First-principles data

unsupported 6-cation-layer slab model of the (111) surface of cubic fluorite CeO2 (Fm-3m), 1×2 cell, bare, 2 La_Ce + 1 V_O per 102 Å² cell, dopants in the second cation layer by one-shot HSE06 on r2SCAN+rVV10 orbitals and geometries (remark: not checked against measurements) → solution energy (taking up hexagonal La2O3 and giving off fluorite CeO2) -0.140 eV per La
unsupported 6-cation-layer ZrO2 (101) slab cleaved from the tetragonal P42/nmc phase, indexed on a 3.6 × 3.6 × 5.2 Å cell, with 2 H2O taken up on each face, doped with 2 La for Zr and 1 O vacancy per 45 Å² cell, dopants in the second cation layer by r2SCAN on r2SCAN+rVV10 geometries (remark: not checked against measurements; includes a lasting rearrangement of the host) → solution energy (taking up hexagonal La2O3 and giving off monoclinic ZrO2) -0.117 eV per La
a free-standing (111) film of 6 cation layers cut from polar orthorhombic (Pca21) HfO2, polar axis c, with 1 × (OH⁻ added on the positive face and H⁺ added on the negative face), doped with 2 La for Hf and 1 O vacancy per 45 Å² cell, dopants in the outermost cation layer at the polarization's negative face by LDA on r2SCAN+rVV10 geometries (remark: not checked against measurements; includes a lasting rearrangement of the host) → solution energy (taking up hexagonal La2O3 and giving off monoclinic HfO2) -0.778 eV per La
freestanding Hf0.5Zr0.5O2 membrane with (001) faces and 6 cation layers, derived from the monoclinic P21/c polymorph, 2×1 cell with Hf and Zr in alternating planes, unpassivated surfaces, 2 La replacing Hf and 1 O vacancy per 53-Å² cell, dopants in cation layer 2 counted from the side with the lower vacuum level before doping by one-shot HSE06 on r2SCAN+rVV10 orbitals and geometries (remark: not checked against measurements; the doped film is only metastable) → solution energy (taking up hexagonal La2O3 and giving off monoclinic HfO2) 0.500 eV per La